Computed values

In/Ta co-substituted Pca2₁ ZrO2 (In on 6.25% of cation sites, Ta on 6.25% of cation sites), zero stress, single Zr28In2Ta2O64 SQS cell, homogeneous polarization switching with polar and spacer layers interchanged; r2SCAN+rVV10; mean anion displacement relative to the cations: 0.573 Å; path-averaged effective charge of an anion: -1.97 e
Pca2₁ Hf0.5Zr0.5O2 with 6.25% Ti on the cation sites, zero stress, single Hf15Zr15Ti2O64 SQS cell, homogeneous polarization switching with polar and spacer layers interchanged; r2SCAN+rVV10; mean anion displacement relative to the cations: 0.565 Å; path-averaged effective charge of an anion: -1.96 e
orthorhombic Pca2_1 ZrO2 with Ga and Sc on 6.25% and 6.25% of the cation sites and compensating V_O on 3.12% of the O sites, zero stress, single Zr28Ga2Sc2O62 SQS cell, homogeneous polarization switching with polar and spacer layers interchanged; r2SCAN+rVV10 (remark: the polar phase is strongly distorted); mean anion displacement relative to the cations: 0.435 Å; path-averaged effective charge of an anion: -1.97 e
wurtzite-structure AlN with 8.33% of its cation sites occupied by In, Al44In4N48 SQS (one configuration), (0001) film strained biaxially by -1%, homogeneous +P to -P or reverse switching through the layered hexagonal structure; r2SCAN+rVV10; mean anion displacement relative to the cations: 1.232 Å; path-averaged effective charge of an anion: -2.95 e
polar orthorhombic (Pca21) HfO2 with Ca on 6.25% of the cation sites and Mo on 6.25% of the cation sites, stress-free, one quasi-random Hf28Ca2Mo2O64 cell, uniform polarization reversal with the polar and spacer layers swapping roles; r2SCAN+rVV10; mean anion displacement relative to the cations: 0.567 Å; path-averaged effective charge of an anion: -1.97 e
polar orthorhombic (space group No. 29) Hf0.5Zr0.5O2 with Al on 6.25% of cation sites, compensating V_O on 1.56% and uncompensated V_O on 1.56% of O sites, stress-free, one Hf15Zr15Al2O62 SQS, homogeneous ferroelectric reversal along the tetragonal-mediated path; r2SCAN+rVV10 (remark: the tetragonal structure is distorted); mean anion displacement relative to the cations: 0.503 Å; path-averaged effective charge of an anion: -2.11 e
germanium-doped wurtzite Al0.67Sc0.33N (18.8% of the cation sites) with 6.25% compensating cation vacancies, 0 GPa, one Al20Sc16Ge9N48 quasirandom supercell, spatially uniform +P to −P switching through P6_3/mmc; r2SCAN+rVV10; mean anion displacement relative to the cations: 0.973 Å; path-averaged effective charge of an anion: -3.06 e
HfO2:Sm (Pca2₁, 6.25% cation-site substitution, 1.56% of O sites vacant for charge balance), zero stress, single Hf30Sm2O63 SQS cell, homogeneous polarization switching with polar and spacer layers interchanged; r2SCAN+rVV10; mean anion displacement relative to the cations: 0.533 Å; path-averaged effective charge of an anion: -1.94 e
wurtzite-structure Al0.83Sc0.17N with 16.7% of its cation sites occupied by La, 0 GPa, one Al32Sc8La8N48 quasirandom supercell, spatially uniform +P to −P switching through P6_3/mmc; r2SCAN+rVV10; mean anion displacement relative to the cations: 1.145 Å; path-averaged effective charge of an anion: -2.95 e
polar orthorhombic (Pca21) Hf0.5Zr0.5O2 with Zn on 6.25% of the cation sites and compensating vacancies on 3.12% of the O sites, stress-free, one quasi-random Hf15Zr15Zn2O62 cell, uniform polarization reversal with the polar and spacer layers swapping roles; r2SCAN+rVV10; mean anion displacement relative to the cations: 0.492 Å; path-averaged effective charge of an anion: -1.97 e
HfO2:Pb (Pca2₁, 6.25% cation-site substitution, 3.12% of O sites vacant for charge balance), zero stress, single Hf30Pb2O62 SQS, homogeneous polarization switching via Pbcm, O ions crossing the cation planes; r2SCAN+rVV10; mean anion displacement relative to the cations: 0.662 Å; path-averaged effective charge of an anion: -2.10 e
Pca2₁ Hf0.5Zr0.5O2 with 9.38% Ti on the cation sites, stress-free, one Zr15Hf14Ti3O64 SQS, homogeneous ferroelectric reversal along the tetragonal-mediated path; r2SCAN+rVV10; mean anion displacement relative to the cations: 0.548 Å; path-averaged effective charge of an anion: -1.95 e
Hf0.5Zr0.5O2:La (Pca2₁, 6.25% cation-site substitution, 1.56% of O sites vacant for charge balance), (111)-oriented film at +1% epitaxial strain, biaxial, one Hf15Zr15La2O63 special quasirandom structure, uniform switching through the Pbcm phase, oxygen ions passing through the cation planes; r2SCAN+rVV10; mean anion displacement relative to the cations: 0.720 Å; path-averaged effective charge of an anion: -2.03 e
polar orthorhombic (Pca21) ZrO2 with Sc on 3.12% of the cation sites and Nb on 3.12% of the cation sites, stress-free, one quasi-random Zr30ScNbO64 cell, uniform polarization reversal through the tetragonal structure; r2SCAN+rVV10; mean anion displacement relative to the cations: 0.574 Å; path-averaged effective charge of an anion: -1.97 e
polar orthorhombic (space group No. 29) HfO2 with Al on 6.25% of cation sites, compensating V_O on 1.56% and uncompensated V_O on 1.56% of O sites, stress-free, one Hf30Al2O62 SQS, homogeneous ferroelectric reversal along the tetragonal-mediated path; r2SCAN+rVV10 (remark: the tetragonal structure is distorted); mean anion displacement relative to the cations: 0.515 Å; path-averaged effective charge of an anion: -2.10 e
AlN (wurtzite), Zn content 8.33% and Si content 8.33% of cation sites, Al40Zn4Si4N48 SQS (one configuration), (0001) film strained biaxially by -1%, homogeneous +P to -P or reverse switching through the layered hexagonal structure; r2SCAN+rVV10; mean anion displacement relative to the cations: 1.224 Å; path-averaged effective charge of an anion: -2.95 e